First-principles data

Compound, Space group, Case, Theory, Remark, Result, observed
AuInSSe, "R3m, #160", -, PET-MAD-S 1.6 (machine-learned potential), doubtful: it includes the strain energy of another functional's geometry, formation energy -0.38 eV atom⁻¹, -
SnS, "P6₃mc, #186", -, HSE06, -, computed VBM–CBM gap 1.23 eV, "SnS (phase not stated): band gap 1.11 eV (single crystal, 77 K, indirect, infrared transmission)"
HfZr₃O₈, "I4/mmm, #139", -, PBEsol, -, computed VBM–CBM gap 3.33 eV, -
SnGe₅N₈, "R-3m, #166", +1% uniaxial strain along [1-100], PBEsol, -, m_e* 0.14 m_e, -
Rb₃BiCl₆, "Fm-3m, #225", -, PBEsol, -, formation energy -1.60 eV atom⁻¹, -
AuAgCu₂, "P4/mmm, #123", -, PBEsol, -, lattice parameter along the a axis 3.974 Å; c-axis length 3.575 Å; calculated density 12.71 g/cm3; average nearest-neighbour interatomic distance 2.673 Å, -
InSbI₆, "R3, #146", -, PBE+D3(BJ), -, atomic volume 39.4 Å³ per atom, -
SrHfNi₂Sb₂, "R3m, #160", -1% uniaxial strain along [1-100], SevenNet-0 (machine-learned potential), -, atomic volume 23.0 Å³ per atom, -
InGa3As4, P3m1, -, r2SCAN, -, θ_D from the mean sound velocity 313.4 K, -
Pt₅Ni₃Ge₂Si₆, "Pm, #6", -, r2SCAN, -, density of electronic states g(E) within roughly 0.4 eV on either side of the Fermi level 0.281 states/eV per atom, -
SnPtS₄, "C2/m, #12", -, PBE+D3(BJ), -, atomic volume 20.5 Å³ per atom, -
InGa2As3, Imm2, -, HSE06, -, computed smallest valence-to-conduction band gap at the same k-point 0.940 eV, -